Simulation summary

When CaCd2In (space group Fm-3m) is calculated with PBEsol, the mean atomic volume is 23.3 Å^3/atom.
When HfNb3Ti2N6 (space group P3m1) is calculated with HSE06, the mean atomic volume is 10.3 Å^3/atom.
We ran LDA on SnPbSi2 (space group R3m) and found that its mean atomic volume is 27.7 Å^3/atom.
We ran PBEsol on ruthenium(III) oxide (Ru2O3) (space group C2/c) and found that its mean atomic volume is 10.3 Å^3/atom.